Calculated properties

Formula & Space group & Case & Method & ¹¹⁵In nuclear quadrupole coupling constant [MHz] & Spin-up minus spin-down electron count in the atom's Voronoi cell [electrons] \\
\hline
bixbyite In$_2$O$_3$ & - & defect pair of nitrogen on the oxygen site and nitrogen on the oxygen site (N$_{\mathrm{O}}$–N$_{\mathrm{O}}$), charge +2, spin 1, about C2 symmetry, nucleus: In with 5 O at 2.11 to 2.20 Å and 1 N at 2.47 Å, 2.47 Å from the atom with the most spin, mean of 2 alike & PBEsol on HSE06 geometries & 230 & 0.033 \\
GaInO$_4$Zn & #10 & tungsten on the gallium site (W$_{\mathrm{Ga}}$), Ga and Zn ordered in rows, charge +1, spin 1, about Cs symmetry, nucleus: In with 6 O at 2.14 to 2.23 Å, 3.69 Å from the atom with the most spin, mean of 2 alike & PBEsol on HSE06 geometries & 148 & 0.011 \\